Calculated properties

Within HSE, RaO [P63/mmc] is found to have a theoretical direct gap Eg^dir of 3.43 eV.
K3(O2)I [#123] was studied in HSE, where its theoretical direct gap Eg^dir equals 3.35 eV.
SrMgSnO4 (strontium magnesium tin oxide) [#26] was studied in HSE, where its theoretical direct gap Eg^dir equals 4.48 eV and its bandgap calculated with spin–orbit coupling (SOC) equals 4.43 eV.
Within HSE, Si2OS3 [#118] is found to have a theoretical direct gap Eg^dir of 3.91 eV.